Relaxed structures from a DFT study of an ordered monolayer of the thiol C6HF5S (R-SH → RS* + ½ H2, R = pentafluorophenyl) on bare Al(111)

They can include metastable forms, forms that only their symmetry keeps from distorting, and reference structures, such as a clean host or a free molecule. Many lattices were held, and may come from another functional. Learned potentials proposed many of the starting structures, and made any amorphous part.

A slab (28 Al, 12 C, 10 F and 2 S atoms), relaxed in rev-vdW-DF2 with the first 14 atoms held:
52
Lattice="-9.8709 -2.4424 0 0 -4.8848 0 0 0 30" pbc="T T F"
Al -7.051 -5.699 1
Al -4.23 -5.699 1
Al -8.461 -3.257 1
Al -5.641 -3.257 1
Al -2.82 -3.257 1
Al 0 -3.257 1
Al -1.41 -0.814 1
Al -8.461 -6.513 3.303
Al -7.051 -4.071 3.303
Al -4.23 -4.071 3.303
Al -1.41 -4.071 3.303
Al -5.641 -1.628 3.303
Al -2.82 -1.628 3.303
Al 0 -1.628 3.303
Al -5.665 -4.916 5.604
Al -2.86 -4.897 5.619
Al -7.086 -2.453 5.612
Al -1.432 -2.452 5.605
Al -4.225 -2.433 5.637
Al -0.005 -0.017 5.606
Al -8.449 -4.878 5.731
Al -5.629 -3.268 7.877
Al -2.83 -3.303 7.979
Al -0.035 -3.316 7.959
Al -1.394 -0.83 7.955
Al -7.076 -5.781 8.107
Al -4.278 -5.697 8.135
Al -8.523 -3.275 8.146
S -2.926 -1.638 10.02
S -7.403 -4.28 10.053
F -9.727 -2.818 11.362
F -4.702 -4.548 11.516
C -8.241 -4.671 11.58
C -3.329 -1.594 11.764
F -6.835 -6.565 11.925
C -9.219 -3.829 12.115
F -1.949 -3.495 12.158
C -4.171 -5.511 12.311
C -7.763 -5.695 12.4
C -2.789 -2.542 12.637
C -9.654 -3.958 13.43
C -8.184 -5.846 13.716
C -4.497 -5.501 13.662
F -0.677 -0.643 13.948
C -3.085 -2.539 13.996
C -9.132 -4.968 14.24
F -5.342 -4.565 14.158
F -7.664 -1.936 14.495
C -3.951 -1.576 14.512
F -2.539 -3.458 14.822
F -9.534 -5.086 15.515
F -4.251 -1.569 15.821

A slab (28 Al, 12 C, 10 F and 2 S atoms), relaxed in rev-vdW-DF2 with the first 14 atoms held:
52
Lattice="-9.8709 -2.4424 0 0 -4.8848 0 0 0 30" pbc="T T F"
Al -7.051 -5.699 1
Al -4.23 -5.699 1
Al -8.461 -3.257 1
Al -5.641 -3.257 1
Al -2.82 -3.257 1
Al 0 -3.257 1
Al -1.41 -0.814 1
Al -8.461 -6.513 3.303
Al -7.051 -4.071 3.303
Al -4.23 -4.071 3.303
Al -1.41 -4.071 3.303
Al -5.641 -1.628 3.303
Al -2.82 -1.628 3.303
Al 0 -1.628 3.303
Al -5.659 -4.871 5.596
Al -2.817 -4.874 5.563
Al -7.038 -2.467 5.643
Al -1.395 -2.465 5.61
Al -9.834 -2.445 5.621
Al -4.223 -2.482 5.671
Al -8.49 -4.873 5.753
Al -4.226 -5.667 7.82
Al -1.433 -0.773 7.869
Al -7.016 -5.736 7.995
Al -9.848 -5.77 8.111
Al -2.777 -3.275 8.078
Al -8.39 -3.257 8.203
Al -5.63 -3.29 8.181
S -9.712 -4.272 10.05
S -4.119 -2.647 10.082
F -5.709 -5.045 11.206
C -9.133 -4.749 11.673
F -0.768 -4.153 11.695
C -4.037 -3.408 11.688
F -7.591 -2.93 11.787
C -4.841 -4.479 12.085
C -9.751 -5.803 12.349
F -2.408 -1.789 12.337
C -8.226 -3.969 12.394
C -3.201 -2.844 12.659
C -4.803 -4.977 13.382
C -9.51 -6.061 13.693
F -5.591 -6.017 13.741
C -7.976 -4.203 13.742
C -3.163 -3.311 13.967
F -0.267 -4.638 14.322
C -3.964 -4.393 14.331
C -8.618 -5.253 14.397
F -7.128 -3.409 14.434
F -2.372 -2.715 14.884
F -3.942 -4.863 15.589
F -8.371 -5.488 15.696

A slab (28 Al, 12 C, 10 F and 2 S atoms), relaxed in rev-vdW-DF2 with the first 14 atoms held:
52
Lattice="-9.8709 -2.4424 0 0 -4.8848 0 0 0 30" pbc="T T F"
Al -7.051 -5.699 1
Al -4.23 -5.699 1
Al -8.461 -3.257 1
Al -5.641 -3.257 1
Al -2.82 -3.257 1
Al 0 -3.257 1
Al -1.41 -0.814 1
Al -8.461 -6.513 3.303
Al -7.051 -4.071 3.303
Al -4.23 -4.071 3.303
Al -1.41 -4.071 3.303
Al -5.641 -1.628 3.303
Al -2.82 -1.628 3.303
Al 0 -1.628 3.303
Al -5.66 -4.916 5.609
Al -2.865 -4.89 5.616
Al -7.075 -2.453 5.608
Al -1.439 -2.46 5.602
Al -0.003 -0.015 5.593
Al -8.451 -4.877 5.691
Al -4.215 -2.438 5.665
Al -5.636 -3.28 7.895
Al -0.039 -3.305 7.926
Al -1.398 -0.823 7.911
Al -7.078 -5.777 8.072
Al -8.53 -3.267 8.096
Al -2.837 -3.315 8.077
Al -4.278 -5.71 8.15
S -7.361 -4.215 10.014
S -2.978 -1.748 10.064
F -9.325 -6.38 11.089
F -4.914 -4.952 11.696
C -8.041 -4.451 11.652
C -3.486 -1.971 11.769
C -8.898 -5.488 12.02
F -2.147 -3.921 11.951
C -4.341 -5.958 12.405
F -6.744 -2.588 12.359
C -2.94 -2.996 12.546
C -7.589 -3.605 12.666
C -9.275 -5.679 13.347
F -0.174 -4.286 13.707
C -4.635 -1.173 13.759
C -3.212 -3.11 13.907
C -7.958 -3.768 13.993
C -8.811 -4.812 14.338
F -5.465 -5.171 14.352
C -4.066 -2.191 14.517
F -2.688 -4.108 14.651
F -7.495 -2.926 14.941
F -9.177 -4.998 15.617
F -4.342 -2.294 15.827

A slab (32 Al, 12 C, 10 F and 2 S atoms), relaxed in rev-vdW-DF2 with the first 16 atoms held:
56
Lattice="-11.281 0 0 0 -4.8848 0 0 0 30" pbc="T T F"
Al -8.461 -3.257 1
Al -5.641 -3.257 1
Al -2.82 -3.257 1
Al 0 -3.257 1
Al -9.871 -0.814 1
Al -7.051 -0.814 1
Al -4.23 -0.814 1
Al -1.41 -0.814 1
Al -9.871 -4.071 3.303
Al -7.051 -4.071 3.303
Al -4.23 -4.071 3.303
Al -1.41 -4.071 3.303
Al -8.461 -1.628 3.303
Al -5.641 -1.628 3.303
Al -2.82 -1.628 3.303
Al 0 -1.628 3.303
Al -5.642 -4.822 5.644
Al -0.001 -4.821 5.643
Al -8.455 -4.82 5.654
Al -2.814 -4.82 5.655
Al -9.868 -2.446 5.709
Al -7.05 -2.422 5.657
Al -4.227 -2.445 5.709
Al -1.409 -2.422 5.657
Al -9.866 -0.772 7.847
Al -4.226 -0.772 7.849
Al -7.039 -0.752 7.991
Al -1.399 -0.751 7.992
Al -8.416 -3.192 8.146
Al -2.776 -3.191 8.148
Al -5.654 -3.174 8.158
Al -0.015 -3.173 8.156
S -9.806 -3.627 10.103
S -4.163 -3.627 10.108
F -5.896 -1.323 11.228
F -0.257 -1.316 11.217
C -9.498 -2.529 11.475
C -3.853 -2.53 11.481
F -7.458 -3.69 11.869
F -1.809 -3.685 11.871
C -10.384 -1.538 11.899
C -4.74 -1.541 11.907
C -8.342 -2.731 12.237
C -2.694 -2.727 12.24
C -10.126 -0.765 13.028
C -4.481 -0.766 13.034
F -10.989 -4.691 13.421
F -5.346 -4.694 13.427
C -8.072 -1.982 13.377
C -2.422 -1.976 13.377
C -8.966 -0.987 13.769
C -3.317 -0.982 13.77
F -6.954 -2.207 14.096
F -1.3 -2.196 14.094
F -8.706 -0.233 14.853
F -3.055 -0.224 14.851

A slab (32 Al, 12 C, 10 F and 2 S atoms), relaxed in rev-vdW-DF2 with the first 16 atoms held:
56
Lattice="-2.8203 9.7696 0 -5.6405 0 0 0 0 30" pbc="T T F"
Al -5.641 1.628 1
Al -2.82 1.628 1
Al -4.23 4.071 1
Al -1.41 4.071 1
Al -5.641 6.513 1
Al -2.82 6.513 1
Al -7.051 8.956 1
Al -4.23 8.956 1
Al -4.23 0.814 3.303
Al -1.41 0.814 3.303
Al -5.641 3.257 3.303
Al -2.82 3.257 3.303
Al -7.051 5.699 3.303
Al -4.23 5.699 3.303
Al -5.641 8.141 3.303
Al -2.82 8.141 3.303
Al -0.015 0.015 5.629
Al -4.227 2.497 5.644
Al -1.431 2.5 5.645
Al -2.836 4.914 5.649
Al -7.071 7.391 5.638
Al -4.24 7.384 5.628
Al -2.833 0.001 5.74
Al -5.651 4.858 5.688
Al -5.653 1.626 7.934
Al -5.666 6.537 7.863
Al -2.854 1.709 7.992
Al -2.846 6.563 8.023
Al -1.458 4.117 8.194
Al -4.219 4.152 8.197
Al -7.108 8.995 8.196
Al -4.228 9.012 8.21
S -5.7 3.687 10.148
S -5.711 8.486 10.132
F -1.045 0.851 11.378
F -4.003 5.981 11.355
C -6.048 4.763 11.53
C -5.931 9.451 11.616
F -2.493 3.647 11.815
C -5.16 5.725 12.017
F -7.983 8.307 12.003
C -2.157 0.575 12.106
C -1.581 4.549 12.259
C -7.046 9.193 12.422
C -5.414 6.425 13.194
C -2.299 1.187 13.347
C -1.844 5.214 13.449
F -4.543 7.35 13.648
C -4.386 0.02 13.667
F -1.357 2.043 13.801
C -6.576 6.161 13.919
C -3.419 0.914 14.13
F -2.966 4.943 14.149
F -8.277 9.5 14.434
F -6.823 6.83 15.061
F -3.566 1.507 15.328

A slab (32 Al atoms), relaxed in rev-vdW-DF2 with the first 16 atoms held:
32
Lattice="-2.8203 9.7696 0 -5.6405 0 0 0 0 30" pbc="T T F"
Al -5.641 1.628 1
Al -2.82 1.628 1
Al -4.23 4.071 1
Al -1.41 4.071 1
Al -5.641 6.513 1
Al -2.82 6.513 1
Al -7.051 8.956 1
Al -4.23 8.956 1
Al -4.23 0.814 3.303
Al -1.41 0.814 3.303
Al -5.64 3.257 3.303
Al -2.82 3.257 3.303
Al -7.051 5.699 3.303
Al -4.23 5.699 3.303
Al -5.64 8.141 3.303
Al -2.82 8.141 3.303
Al -2.833 0.016 5.686
Al -0.013 0.015 5.686
Al -4.244 2.458 5.686
Al -1.424 2.458 5.686
Al -5.654 4.901 5.685
Al -2.834 4.9 5.686
Al -7.064 7.343 5.686
Al -4.244 7.343 5.686
Al -5.656 1.647 8.104
Al -2.836 1.646 8.106
Al -4.246 4.089 8.103
Al -1.426 4.088 8.105
Al -5.657 6.531 8.105
Al -2.836 6.531 8.103
Al -7.066 8.973 8.105
Al -4.246 8.973 8.104

A slab (32 Al, 12 C, 10 F and 2 S atoms), relaxed in rev-vdW-DF2 with the first 16 atoms held:
56
Lattice="-8.4608 4.8848 0 -2.8203 -4.8848 0 0 0 30" pbc="T T F"
Al -2.82 -3.257 1
Al -7.051 -0.814 1
Al -4.23 -0.814 1
Al -1.41 -0.814 1
Al -8.461 1.628 1
Al -5.641 1.628 1
Al -2.82 1.628 1
Al -7.051 4.071 1
Al -5.641 -1.628 3.303
Al -2.82 -1.628 3.303
Al -9.871 0.814 3.303
Al -7.051 0.814 3.303
Al -4.23 0.814 3.303
Al -1.41 0.814 3.303
Al -8.461 3.257 3.303
Al -5.641 3.257 3.303
Al -1.442 -2.462 5.642
Al -4.233 -2.444 5.631
Al -2.852 -0.021 5.639
Al -7.055 2.438 5.641
Al -11.26 0.001 5.719
Al -8.486 -0.024 5.656
Al -5.621 0.006 5.746
Al -4.262 2.433 5.654
Al -5.613 -3.223 7.916
Al -1.478 -0.826 7.935
Al -8.467 1.644 7.947
Al -7.119 -0.823 7.989
Al -2.875 -3.226 8.202
Al -4.282 -0.832 8.21
Al -5.707 1.661 8.174
Al -7.115 4.032 8.211
S -4.56 0.735 10.12
S -10.234 0.702 10.174
F -1.626 -0.821 10.8
F -5.156 -1.963 11.435
C -5.57 0.386 11.551
C -2.682 -4.369 11.709
F -5.998 2.718 11.826
C -1.078 -0.152 11.852
C -5.707 -0.901 12.076
C -6.118 1.443 12.284
F -9.461 1.817 12.78
C -2.171 -3.748 12.853
C -1.769 -0.174 13.057
F -2.954 -0.82 13.154
C -6.364 -1.126 13.281
C -6.745 1.246 13.508
F -6.492 -2.384 13.766
C -6.887 -0.052 14.001
C -2.832 -3.769 14.076
C -1.237 0.458 14.179
F -7.2 2.297 14.221
F -2.31 -3.138 15.147
F -7.527 -0.269 15.164
F -1.904 0.437 15.345

A slab (20 Al, 6 C, 5 F and 1 S atoms), relaxed in rev-vdW-DF2 with the first 10 atoms held:
32
Lattice="-7.0507 2.4424 0 0 -4.8848 0 0 0 30" pbc="T T F"
Al -2.82 -3.257 1
Al 0 -3.257 1
Al -4.23 -0.814 1
Al -1.41 -0.814 1
Al -5.64 1.628 1
Al -1.41 -4.071 3.303
Al -5.64 -1.628 3.303
Al -2.82 -1.628 3.303
Al 0 -1.628 3.303
Al -4.23 0.814 3.303
Al -5.658 0.027 5.622
Al -2.82 0.025 5.625
Al -4.239 -2.466 5.705
Al -7.045 -2.444 5.659
Al -1.439 -2.444 5.659
Al -4.249 -0.788 7.876
Al -1.431 -0.79 8.045
Al -0.014 -3.225 8.05
Al -2.817 -3.218 8.198
Al -5.677 1.673 8.199
S -4.244 1.365 10.199
C -4.218 -2.162 11.346
F -1.834 -2.179 11.402
F -6.6 -2.045 11.382
C -3.009 -1.668 11.85
C -5.403 -1.606 11.843
C -2.972 -0.66 12.808
C -5.39 -0.597 12.802
F -1.798 -0.189 13.271
F -6.539 -0.054 13.25
C -4.169 -0.124 13.284
F -4.146 0.874 14.19

A slab (20 Al, 6 C, 5 F and 1 S atoms), relaxed in rev-vdW-DF2 with the first 10 atoms held:
32
Lattice="-7.0507 2.4424 0 0 -4.8848 0 0 0 30" pbc="T T F"
Al -2.82 -3.257 1
Al 0 -3.257 1
Al -4.23 -0.814 1
Al -1.41 -0.814 1
Al -5.64 1.628 1
Al -1.41 -4.071 3.303
Al -5.64 -1.628 3.303
Al -2.82 -1.628 3.303
Al 0 -1.628 3.303
Al -4.23 0.814 3.303
Al -4.231 -2.469 5.64
Al -1.454 -2.453 5.636
Al -5.645 -0.015 5.624
Al -0.04 -0.028 5.612
Al -2.798 -0.004 5.774
Al -0.047 -3.274 7.932
Al -4.303 -0.912 7.98
Al -5.699 1.567 8.001
Al -1.461 -0.896 8.237
Al -2.918 -3.328 8.262
S -1.872 0.409 10.276
F -4.896 0.41 11.044
C -2.772 -0.628 11.412
C -4.146 -0.546 11.66
F -0.714 -1.694 11.94
C -2.047 -1.59 12.128
C -4.786 -1.408 12.548
F -6.112 -1.324 12.761
C -2.662 -2.455 13.027
C -4.04 -2.369 13.229
F -1.946 -3.383 13.696
F -4.652 -3.222 14.074

A slab (20 Al, 6 C, 5 F and 1 S atoms), relaxed in rev-vdW-DF2 with the first 10 atoms held:
32
Lattice="-7.0507 2.4424 0 0 -4.8848 0 0 0 30" pbc="T T F"
Al -2.82 -3.257 1
Al 0 -3.257 1
Al -4.23 -0.814 1
Al -1.41 -0.814 1
Al -5.64 1.628 1
Al -1.41 -4.071 3.303
Al -5.64 -1.628 3.303
Al -2.82 -1.628 3.303
Al 0 -1.628 3.303
Al -4.23 0.814 3.303
Al -4.215 -2.472 5.598
Al -5.652 -0.013 5.612
Al -2.797 0.006 5.641
Al -0.03 -0.027 5.634
Al -1.449 -2.435 5.782
Al -4.205 -0.848 7.899
Al -7.007 -0.928 7.973
Al -5.623 1.558 7.982
Al -2.827 -3.328 8.256
Al -1.37 -0.889 8.275
S -1.819 -2.256 10.312
F -4.878 -2.197 10.947
C -2.753 -1.186 11.381
C -4.136 -1.244 11.577
F -0.702 -0.15 11.986
C -2.042 -0.231 12.122
C -4.796 -0.364 12.433
F -6.13 -0.425 12.594
C -2.676 0.645 12.996
C -4.062 0.587 13.141
F -1.968 -3.324 13.69
F -4.691 1.454 13.958
